Task: estimate the LDA result for a neutral tellurium-on-antimony antisite in Cd$_2$SbAuTe$_5$ in P3m1 (36 atoms per supercell).
Answer: density of states within about 0.4 eV of the Fermi energy 0.437 states/eV per atom

Task: estimate the r2SCAN+rVV10 result for a neutral Nb-on-Mo antisite (site 1 of 2) in NbWMo2S8 in Pmm2 (24-atom cell) (remark: doubtful).
Answer: density of states within about 0.4 eV of the Fermi energy 0.342 states/eV per atom

Task: estimate the WC result for Mo3Re in P4/mmm.
Answer: density of states within about 0.4 eV of the Fermi energy 0.827 states/eV per atom

Q: What does PBE give for cubic nickel(II) oxide?
A: The density of states within about 0.4 eV of the Fermi energy is 0.575 states/eV per atom, the spin polarization ratio near the Fermi energy is -12.14 % and the maximum atom-resolved spin moment is 1.467 μB.
In the lab, it shows an ordered moment of 1.77 μB (for Ni).

Q: What does PBE give for Hf substituting for Ti in Ti in Fm-3m (1 in 27)?
A: The density of states within about 0.4 eV of the Fermi energy is 1.696 states/eV per atom.

Task: estimate the PBEsol result for Ti$_2$TaVSi$_4$ in Pmm2.
Answer: density of states within about 0.4 eV of the Fermi energy 0.575 states/eV per atom

Q: What does r2SCAN give for a neutral Si-on-Co antisite in CoNi2Si6 in C2/m (36-atom cell)?
A: The density of states within about 0.4 eV of the Fermi energy is 0.245 states/eV per atom.

Task: estimate the r2SCAN result for MoSi in P213.
Answer: density of states within about 0.4 eV of the Fermi energy 0.609 states/eV per atom

Q: What does PBE give for SbAs$_4$P$_3$ in R3m?
A: The density of states within about 0.4 eV of the Fermi energy is 0.184 states/eV per atom.

Q: What does r2SCAN+SOC give for tellurium at the phosphorus position in ordered NbAs$_{0.5}$P$_{0.5}$ in Imm2 (substitution level 1/9) (remark: doubtful: the average over energy may be far from the value at the Fermi level itself, and can even change the other way)?
A: The density of states within about 0.4 eV of the Fermi energy is 0.259 states/eV per atom.

Task: estimate the PBE result for WMo5 in P2/m.
Answer: density of states within about 0.4 eV of the Fermi energy 0.612 states/eV per atom

Task: estimate the r2SCAN result for sodium at the hafnium position in cubic Laves phase HfW$_2$ (substitution level 1/8).
Answer: density of states within about 0.4 eV of the Fermi energy 0.586 states/eV per atom

Task: estimate the AM05 result for NiTi$_2$ in Fm$\bar{3}$m.
Answer: density of states within about 0.4 eV of the Fermi energy 1.594 states/eV per atom

Q: What does PBE give for a neutral oxygen vacancy defect (4-fold site) in CsW$_3$O$_9$ in P6/mmm (26 atoms per supercell)?
A: The density of states within about 0.4 eV of the Fermi energy is 0.174 states/eV per atom.

Q: What does r2SCAN give for rhenium at the tungsten position (next to 6 Ge and 4 Si) in WSiGe in Pmmn (substitution level 1/8)?
A: The density of states within about 0.4 eV of the Fermi energy is 0.165 states/eV per atom.

Q: What does LDA give for N substituting for C in Hf2CO in R-3m (25% N)?
A: The density of states within about 0.4 eV of the Fermi energy is 0.265 states/eV per atom.